Computed values

reaction Ru(Me-amd)2(CO)2* → Ru(Me-amd)(CO)2* + Me-amd* on Ru(0001), Me-amd: N,N'-dimethylacetamidinate / harmonic transition-state theory on rev-vdW-DF2 (remark: this method missed its lab check on barriers; DFT didn't follow the whole path) / log10 of the forward rate constant in s⁻¹ (200 °C) 11.7 / log10 of the forward rate constant in s⁻¹ (300 °C) 12.0 / log10 of the forward rate constant in s⁻¹ (400 °C) 12.2 / log10 of the backward rate constant in s⁻¹ (300 °C, per site at unit coverages) -3.0 / log10 of the reaction probability per collision from the gas (300 °C) 0.0
the reaction MoO2(CH3C(O)CHC(CH2)O)(acac)* → MoO2(acac)* + CH3C(O)CHC(CH2)O* on Mo(111), acac: acetylacetonate / harmonic transition-state theory on RPBE//rev-vdW-DF2 / log10 of the forward rate constant in s⁻¹ (200 °C) 8.9 / log10 of the forward rate constant in s⁻¹ (300 °C) 9.7 / log10 of the forward rate constant in s⁻¹ (400 °C) 10.3 / log10 of the backward rate constant in s⁻¹ (300 °C, per site at unit coverages) 4.9